Relaxed structures from a DFT study of Si on As's site at the Ga core of the Lomer edge dislocation in GaAs (F-43m)

They can include metastable forms and reference structures, such as a clean host or a free molecule. Learned potentials proposed many of the starting structures, and made any amorphous part.

The defect in the dipole's cell (As279Ga280Si, charge -1), relaxed in r2SCAN:
560
Lattice="19.9079 -20.1493 -2.0116 19.9108 20.1493 1.9971 0 0 16.0337" pbc="T T T"
Ga 19.965 -17.994 -0.008
As 22.063 -16.587 -0.009
As 18.077 -16.514 -0.008
Ga 20.44 -12.251 -0.009
Ga 24.426 -12.3 -0.01
Ga 16.545 -12.14 -0.007
Ga 12.63 -11.977 -0.006
As 26.51 -10.894 -0.011
As 18.531 -10.753 -0.007
As 22.453 -10.813 -0.01
As 10.614 -10.673 -0.005
As 14.637 -10.678 -0.007
Ga 8.63 -6.672 -0.004
Ga 12.596 -6.673 -0.006
Ga 16.493 -6.561 -0.007
Ga 20.362 -6.473 -0.009
Ga 24.374 -6.472 -0.011
Ga 28.467 -6.382 -0.012
Ga 32.584 -6.377 -0.013
As 10.614 -5.362 -0.005
As 6.724 -5.223 -0.003
As 14.5 -5.221 -0.006
As 18.35 -5.033 -0.008
As 22.314 -5.027 -0.009
As 26.353 -4.976 -0.011
As 34.695 -4.972 -0.013
As 30.524 -4.854 -0.012
Ga 9.388 -1.239 -0.01
Ga 11.823 -1.232 -0.005
Ga 5.545 -0.809 -0.005
Ga 15.663 -0.813 -0.007
Ga 1.555 -0.732 -0.003
Ga 19.683 -0.74 -0.008
Ga 23.722 -0.698 -0.01
Ga 37.331 -0.692 -0.014
Ga 27.815 -0.621 -0.011
Ga 33.236 -0.619 -0.013
As 19.558 -19.403 1.994
Ga 18.294 -15.094 1.994
Ga 22.266 -15.144 1.982
As 20.331 -13.675 1.994
As 24.352 -13.739 2.003
As 16.477 -13.518 1.997
Ga 18.528 -9.359 1.996
Ga 22.45 -9.368 1.993
Ga 26.498 -9.403 1.99
Ga 10.613 -9.329 1.999
Ga 14.625 -9.332 1.997
As 8.604 -8.015 2
As 12.623 -8.016 1.998
As 16.576 -7.931 1.997
As 20.467 -7.897 1.995
As 24.462 -7.931 1.993
As 28.509 -7.878 1.992
Ga 10.612 -4.029 1.999
Ga 6.839 -3.857 2
Ga 14.38 -3.858 1.998
Ga 18.151 -3.619 1.996
Ga 22.124 -3.595 1.994
Ga 26.217 -3.521 1.993
Ga 34.835 -3.516 1.991
Ga 30.527 -3.361 1.992
As 8.79 -2.513 1.999
As 12.434 -2.509 1.999
As 5.117 -2.209 2.002
As 16.103 -2.207 1.997
As 20.043 -2.146 1.996
As 24.054 -2.118 1.994
As 36.994 -2.114 1.99
As 28.219 -2.024 1.993
As 32.828 -2.021 1.991
Ga 13.024 1.934 1.997
Ga 8.11 1.965 2
Ga 4.154 2.146 2.003
Ga 17.172 2.103 1.996
Ga 21.188 2.147 1.995
Ga 25.127 2.205 1.995
Ga 35.928 2.209 1.989
Ga 28.794 2.679 1.993
Ga 32.261 2.684 1.991
As 10.618 3.099 1.999
Si 6.252 3.481 2.002
As 14.991 3.467 1.998
As 19.095 3.584 1.996
As 23.066 3.636 1.995
As 26.771 3.93 1.993
As 34.284 3.934 1.991
As 30.525 4.278 1.992
Ga 8.603 7.7 1.999
Ga 12.633 7.719 1.999
Ga 16.709 7.866 1.997
Ga 20.701 7.9 1.996
Ga 24.596 8.007 1.994
Ga 28.51 8.172 1.993
As 10.614 9.243 1.999
As 14.631 9.268 1.998
As 18.688 9.337 1.997
As 22.609 9.395 1.995
As 26.502 9.471 1.994
Ga 24.642 13.588 1.994
Ga 16.767 13.684 1.998
Ga 20.775 13.677 1.996
As 18.824 15.126 1.998
As 22.784 15.114 1.996
Ga 6.395 4.868 3.947
Ga 19.955 -18.001 3.997
As 22.046 -16.565 3.994
As 18.075 -16.511 3.999
Ga 20.44 -12.251 3.997
Ga 24.424 -12.286 3.993
Ga 16.545 -12.14 4.001
Ga 12.63 -11.977 4.002
As 26.51 -10.888 3.997
As 18.531 -10.753 4.001
As 22.449 -10.808 4.001
As 10.614 -10.673 4.003
As 14.637 -10.678 4.002
Ga 8.63 -6.672 4.004
Ga 12.596 -6.673 4.002
Ga 16.493 -6.561 4.002
Ga 20.362 -6.473 3.999
Ga 24.374 -6.471 3.997
Ga 28.467 -6.381 3.996
Ga 32.584 -6.377 3.996
As 10.614 -5.362 4.003
As 6.724 -5.223 4.003
As 14.5 -5.221 4.002
As 18.35 -5.033 4
As 22.314 -5.027 3.999
As 26.353 -4.976 3.997
As 34.695 -4.972 3.995
As 30.524 -4.854 3.996
Ga 9.388 -1.239 4.009
Ga 11.822 -1.232 4.003
Ga 5.545 -0.808 4.008
Ga 15.662 -0.813 4
Ga 1.555 -0.733 4.009
Ga 19.683 -0.739 4
Ga 23.722 -0.698 3.998
Ga 37.331 -0.692 3.993
Ga 27.815 -0.621 3.997
Ga 33.236 -0.619 3.995
As 7.744 0.519 3.99
As 13.471 0.538 3.996
As 3.668 0.706 3.987
As 17.547 0.697 3.999
As 21.581 0.745 3.999
As 25.619 0.816 3.999
As 35.431 0.82 3.993
As 29.285 1.34 3.997
As 31.773 1.347 3.996
Ga 10.61 4.635 3.993
Ga 14.827 4.912 4
Ga 18.881 5.009 4
Ga 22.849 5.053 3.999
Ga 26.68 5.304 3.997
Ga 34.373 5.308 3.995
Ga 30.526 5.578 3.996
As 8.574 6.211 4.011
As 12.651 6.216 4.003
As 16.794 6.413 4.002
As 20.812 6.476 4
As 24.665 6.629 3.998
As 28.515 6.836 3.997
As 32.535 6.838 3.995
Ga 10.618 10.745 4.003
Ga 14.643 10.757 4.002
Ga 18.688 10.784 4.001
Ga 22.61 10.79 3.999
Ga 26.513 10.818 3.998
As 16.678 12.222 4.002
As 24.562 12.217 3.998
As 12.63 12.276 4.003
As 20.67 12.251 4
Ga 22.983 16.532 3.999
Ga 19.02 16.561 4.001
As 21.094 18.009 4
As 19.555 -19.402 6.003
Ga 18.293 -15.095 6.003
Ga 22.259 -15.145 5.999
As 20.329 -13.673 6.003
As 24.345 -13.737 6.001
As 16.477 -13.518 6.005
Ga 18.528 -9.359 6.005
Ga 22.448 -9.365 6.003
Ga 26.498 -9.399 5.999
Ga 10.613 -9.33 6.007
Ga 14.625 -9.332 6.006
As 8.604 -8.016 6.008
As 12.623 -8.016 6.007
As 16.575 -7.931 6.006
As 20.465 -7.895 6.005
As 24.461 -7.93 6.002
As 28.509 -7.876 6.001
Ga 10.615 -4.032 6.01
Ga 6.839 -3.862 6.009
Ga 14.381 -3.859 6.007
Ga 18.152 -3.619 6.004
Ga 22.124 -3.595 6.003
Ga 26.217 -3.521 6.001
Ga 34.834 -3.516 5.999
Ga 30.526 -3.361 6
As 8.79 -2.521 6.01
As 12.435 -2.51 6.007
As 5.115 -2.214 6.008
As 16.103 -2.208 6.004
As 20.043 -2.146 6.004
As 24.054 -2.117 6.003
As 36.993 -2.114 5.997
As 28.219 -2.024 6.001
As 32.828 -2.021 5.999
Ga 8.146 1.901 5.995
Ga 13.029 1.917 6.002
Ga 4.057 2.093 6
Ga 17.17 2.101 6.003
Ga 21.186 2.147 6.003
Ga 25.126 2.205 6.003
Ga 35.926 2.209 5.997
Ga 28.793 2.678 6.001
Ga 32.261 2.685 6
As 10.606 3.106 6.001
As 6.228 3.481 6.005
As 14.985 3.467 6.005
As 19.092 3.584 6.004
As 23.065 3.636 6.004
As 26.77 3.93 6.002
As 34.283 3.935 5.999
As 30.525 4.278 6
Ga 8.604 7.712 6
Ga 12.632 7.719 6.005
Ga 16.709 7.866 6.006
Ga 20.701 7.9 6.004
Ga 24.595 8.007 6.002
Ga 28.51 8.172 6.001
As 10.617 9.246 6.01
As 14.63 9.267 6.007
As 18.688 9.337 6.006
As 22.609 9.395 6.003
As 26.502 9.471 6.002
Ga 24.642 13.588 6.002
Ga 16.767 13.684 6.006
Ga 20.775 13.677 6.005
As 18.824 15.126 6.004
As 22.784 15.114 6.003
Ga 19.952 -18.003 8.009
As 22.042 -16.565 8.008
As 18.074 -16.511 8.009
Ga 20.439 -12.25 8.008
Ga 24.428 -12.289 8.007
Ga 16.545 -12.141 8.01
Ga 12.63 -11.977 8.011
As 26.509 -10.887 8.006
As 18.531 -10.753 8.009
As 22.451 -10.81 8.007
As 10.614 -10.673 8.011
As 14.638 -10.678 8.01
Ga 8.63 -6.674 8.013
Ga 12.597 -6.675 8.012
Ga 16.493 -6.561 8.01
Ga 20.36 -6.471 8.008
Ga 24.374 -6.47 8.006
Ga 28.466 -6.38 8.005
Ga 32.585 -6.376 8.004
As 10.614 -5.364 8.013
As 6.724 -5.226 8.013
As 14.5 -5.222 8.011
As 18.349 -5.032 8.008
As 22.314 -5.026 8.007
As 26.353 -4.975 8.006
As 34.695 -4.972 8.003
As 30.524 -4.854 8.005
Ga 9.389 -1.24 8.011
Ga 11.825 -1.235 8.011
Ga 5.546 -0.824 8.014
Ga 15.666 -0.817 8.008
Ga 1.542 -0.742 8.014
Ga 19.684 -0.74 8.008
Ga 23.722 -0.698 8.007
Ga 37.327 -0.695 8.002
Ga 27.815 -0.621 8.006
Ga 33.235 -0.619 8.004
As 7.741 0.525 8.011
As 13.472 0.535 8.008
As 3.672 0.695 8.012
As 17.547 0.697 8.008
As 21.581 0.745 8.008
As 25.619 0.816 8.007
As 35.43 0.82 8.002
As 29.285 1.34 8.005
As 31.773 1.347 8.004
Ga 10.609 4.628 8.006
Ga 6.397 4.898 8.011
Ga 14.824 4.91 8.009
Ga 18.88 5.008 8.008
Ga 22.848 5.053 8.008
Ga 26.679 5.304 8.006
Ga 34.374 5.308 8.003
Ga 30.526 5.578 8.005
As 8.577 6.211 8.01
As 12.647 6.214 8.01
As 16.791 6.412 8.01
As 20.811 6.475 8.008
As 24.664 6.629 8.006
As 28.515 6.836 8.005
As 32.535 6.838 8.004
Ga 10.618 10.747 8.012
Ga 14.642 10.757 8.011
Ga 18.687 10.783 8.01
Ga 22.61 10.79 8.007
Ga 26.513 10.817 8.006
As 16.678 12.222 8.01
As 24.562 12.217 8.006
As 12.631 12.277 8.012
As 20.67 12.25 8.008
Ga 22.98 16.527 8.009
Ga 19.015 16.557 8.01
As 21.091 18.003 8.007
As 19.555 -19.402 10.015
Ga 18.293 -15.095 10.014
Ga 22.259 -15.145 10.017
As 20.329 -13.673 10.013
As 24.345 -13.737 10.012
As 16.477 -13.518 10.014
Ga 18.528 -9.359 10.014
Ga 22.448 -9.365 10.011
Ga 26.498 -9.4 10.012
Ga 10.614 -9.331 10.016
Ga 14.626 -9.333 10.014
As 8.604 -8.017 10.017
As 12.624 -8.018 10.015
As 16.576 -7.931 10.014
As 20.466 -7.895 10.011
As 24.461 -7.93 10.01
As 28.509 -7.876 10.009
Ga 10.613 -4.03 10.016
Ga 6.84 -3.864 10.017
Ga 14.381 -3.86 10.015
Ga 18.152 -3.62 10.013
Ga 22.124 -3.595 10.012
Ga 26.217 -3.521 10.01
Ga 34.833 -3.517 10.008
Ga 30.526 -3.361 10.009
As 8.788 -2.515 10.016
As 12.434 -2.51 10.016
As 5.116 -2.216 10.019
As 16.103 -2.208 10.014
As 20.043 -2.146 10.013
As 24.054 -2.117 10.011
As 36.992 -2.115 10.007
As 28.219 -2.024 10.01
As 32.828 -2.022 10.008
Ga 8.167 1.903 10.017
Ga 13.036 1.912 10.014
Ga 4.05 2.093 10.02
Ga 17.171 2.1 10.013
Ga 21.186 2.147 10.012
Ga 25.126 2.205 10.012
Ga 35.925 2.208 10.006
Ga 28.793 2.679 10.009
Ga 32.261 2.685 10.008
As 10.609 3.107 10.016
As 6.232 3.467 10.019
As 14.985 3.468 10.014
As 19.092 3.584 10.013
As 23.065 3.636 10.012
As 26.77 3.93 10.01
As 34.283 3.935 10.008
As 30.525 4.278 10.009
Ga 8.598 7.71 10.017
Ga 12.63 7.716 10.015
Ga 16.707 7.865 10.014
Ga 20.7 7.899 10.012
Ga 24.595 8.007 10.011
Ga 28.51 8.171 10.01
As 10.614 9.243 10.016
As 14.628 9.266 10.015
As 18.686 9.336 10.014
As 22.608 9.394 10.011
As 26.502 9.47 10.01
Ga 24.641 13.585 10.011
Ga 16.766 13.682 10.015
Ga 20.773 13.675 10.013
As 18.823 15.124 10.013
As 22.784 15.111 10.012
Ga 19.956 -18.001 12.02
As 22.046 -16.565 12.021
As 18.075 -16.511 12.018
Ga 20.44 -12.251 12.019
Ga 24.425 -12.286 12.02
Ga 16.545 -12.141 12.019
Ga 12.63 -11.977 12.02
As 26.51 -10.888 12.014
As 18.531 -10.753 12.018
As 22.449 -10.808 12.013
As 10.614 -10.673 12.02
As 14.637 -10.678 12.019
Ga 8.63 -6.674 12.021
Ga 12.597 -6.675 12.018
Ga 16.494 -6.561 12.018
Ga 20.362 -6.473 12.016
Ga 24.374 -6.471 12.015
Ga 28.466 -6.381 12.014
Ga 32.583 -6.377 12.013
As 10.614 -5.365 12.019
As 6.724 -5.226 12.021
As 14.5 -5.222 12.019
As 18.35 -5.033 12.017
As 22.314 -5.027 12.016
As 26.353 -4.976 12.014
As 34.694 -4.973 12.012
As 30.524 -4.854 12.013
Ga 9.39 -1.24 12.021
Ga 11.825 -1.235 12.021
Ga 5.546 -0.824 12.023
Ga 15.666 -0.817 12.019
Ga 1.542 -0.742 12.025
Ga 19.684 -0.74 12.017
Ga 23.722 -0.698 12.016
Ga 37.327 -0.695 12.011
Ga 27.815 -0.621 12.014
Ga 33.235 -0.619 12.012
As 7.741 0.525 12.024
As 13.473 0.535 12.021
As 3.671 0.695 12.027
As 17.547 0.697 12.017
As 21.581 0.745 12.016
As 25.619 0.816 12.016
As 35.43 0.82 12.011
As 29.285 1.34 12.014
As 31.773 1.347 12.013
Ga 10.609 4.628 12.025
Ga 6.397 4.899 12.026
Ga 14.824 4.91 12.02
Ga 18.88 5.008 12.017
Ga 22.848 5.053 12.016
Ga 26.679 5.304 12.014
Ga 34.374 5.308 12.012
Ga 30.526 5.578 12.013
As 8.577 6.211 12.023
As 12.647 6.214 12.021
As 16.791 6.412 12.018
As 20.811 6.476 12.017
As 24.664 6.629 12.015
As 28.515 6.836 12.014
As 32.535 6.838 12.012
Ga 10.618 10.747 12.02
Ga 14.642 10.756 12.019
Ga 18.687 10.782 12.018
Ga 22.609 10.789 12.016
Ga 26.513 10.816 12.015
As 16.677 12.221 12.019
As 20.669 12.249 12.017
As 24.561 12.215 12.015
As 12.631 12.277 12.019
Ga 22.979 16.524 12.017
Ga 19.014 16.555 12.018
As 21.091 18.002 12.017
As 19.557 -19.403 14.024
Ga 18.294 -15.094 14.023
Ga 22.266 -15.143 14.033
As 20.331 -13.675 14.022
As 24.352 -13.738 14.01
As 16.477 -13.518 14.023
Ga 18.528 -9.359 14.022
Ga 22.45 -9.368 14.021
Ga 26.498 -9.403 14.021
Ga 10.614 -9.33 14.024
Ga 14.625 -9.332 14.023
As 8.604 -8.016 14.026
As 12.623 -8.016 14.023
As 16.576 -7.931 14.023
As 20.467 -7.897 14.021
As 24.462 -7.931 14.019
As 28.509 -7.878 14.018
Ga 10.615 -4.032 14.022
Ga 6.839 -3.862 14.025
Ga 14.381 -3.859 14.023
Ga 18.152 -3.62 14.021
Ga 22.124 -3.595 14.02
Ga 26.217 -3.521 14.019
Ga 34.834 -3.517 14.017
Ga 30.526 -3.361 14.018
As 8.79 -2.521 14.022
As 12.435 -2.51 14.026
As 5.115 -2.215 14.029
As 16.104 -2.208 14.023
As 20.043 -2.146 14.021
As 24.054 -2.118 14.02
As 36.993 -2.114 14.016
As 28.219 -2.024 14.018
As 32.828 -2.022 14.017
Ga 8.147 1.901 14.039
Ga 13.03 1.916 14.026
Ga 4.057 2.093 14.039
Ga 17.17 2.101 14.022
Ga 21.186 2.147 14.02
Ga 25.126 2.205 14.02
Ga 35.926 2.209 14.015
Ga 28.793 2.679 14.018
Ga 32.261 2.684 14.017
As 10.606 3.106 14.03
As 6.229 3.48 14.031
As 14.985 3.467 14.024
As 19.092 3.584 14.022
As 23.065 3.636 14.021
As 26.77 3.93 14.018
As 34.283 3.935 14.016
As 30.525 4.278 14.017
Ga 8.604 7.712 14.033
Ga 12.632 7.719 14.026
Ga 16.709 7.866 14.023
Ga 20.701 7.899 14.021
Ga 24.595 8.007 14.019
Ga 28.51 8.171 14.018
As 10.617 9.247 14.022
As 14.63 9.267 14.023
As 18.687 9.337 14.022
As 22.609 9.395 14.02
As 26.502 9.47 14.019
Ga 24.641 13.585 14.019
Ga 16.766 13.682 14.023
Ga 20.773 13.674 14.021
As 18.823 15.124 14.022
As 22.783 15.111 14.021
As 7.744 0.519 16.044
As 13.472 0.538 16.032
As 17.547 0.697 16.026
As 21.581 0.745 16.024
As 25.619 0.816 16.024
As 35.431 0.82 16.019
As 29.285 1.34 16.022
As 31.773 1.347 16.021
Ga 10.609 4.635 16.038
Ga 14.827 4.912 16.029
Ga 18.881 5.009 16.026
Ga 22.849 5.053 16.025
Ga 26.679 5.304 16.023
Ga 34.373 5.308 16.021
Ga 30.526 5.578 16.022
As 8.573 6.21 16.022
As 12.651 6.216 16.028
As 16.794 6.413 16.027
As 20.812 6.476 16.025
As 24.665 6.629 16.024
As 28.515 6.836 16.023
As 32.535 6.838 16.021
Ga 10.618 10.745 16.03
Ga 14.643 10.757 16.028
Ga 18.687 10.783 16.027
Ga 22.61 10.79 16.024
Ga 26.513 10.817 16.023
As 16.678 12.222 16.027
As 24.562 12.217 16.024
As 12.63 12.276 16.028
As 20.67 12.25 16.026
Ga 22.98 16.527 16.024
Ga 19.015 16.557 16.026
As 21.091 18.004 16.027
As 3.669 0.706 16.053
Ga 6.394 4.867 16.09
